an unsupported (100) nanosheet comprising 12 cationic layers of t-HfO2 (P42/nmc) (orientation given in the axes of a 3.6 × 3.6 × 5.2 Å cell, both faces clean) was studied in r²SCAN+rVV10 (remark: not checked against measurements; it may have no barrier to the lower form; only metastable), where its mean QTAIM charge of the cations in cation plane 7 from the surface with the higher vacuum level equals 2.68 e, its mean QTAIM charge of the cations in cation plane 8 from the surface with the higher vacuum level equals 2.66 e, its mean QTAIM charge of the cations in cation plane 9 from the surface with the higher vacuum level equals 2.67 e, its mean QTAIM charge of the cations in cation plane 10 from the surface with the higher vacuum level equals 2.64 e, its mean QTAIM charge of the cations in cation plane 11 from the surface with the higher vacuum level equals 2.63 e and its mean QTAIM charge of the cations in cation plane 12 from the surface with the higher vacuum level equals 2.60 e. Within r²SCAN+rVV10, a freestanding Hf0.5Zr0.5O2 membrane with (001) faces and 8 cation layers, derived from the polar oIII polymorph (Pca2_1) (polar along c, Hf and Zr ordered in alternate layers, positive face carrying 1 extra OH⁻ and negative face 1 extra H⁺ per 26 Å²) (remark: not checked against measurements) is found to have an average Bader charge per cation in cation layer 7 from the P+ surface of 2.67 e and an average Bader charge per cation in cation layer 8 from the P+ surface of 2.62 e.